formula  symmetry  case  theory  specific surface energy [J/m²]
Sc2ZnAl3  Fmmm  (110) surface  r²SCAN  1.40
2H-MoSe2  -  (0001) facet  r2SCAN+rVV10  0.19
kravtsovite (Ag2PdS)  -  (530) facet  r2SCAN+rVV10  0.96
BiSb  Pmma  (011) facet  r2SCAN+D4  0.29